* zinc-blende silicon carbide, Ba_Si, q = +2, 4 unpaired spins: r²SCAN onsite force constant Φ_ii of the barium atom along any direction 13.7 eV/Å²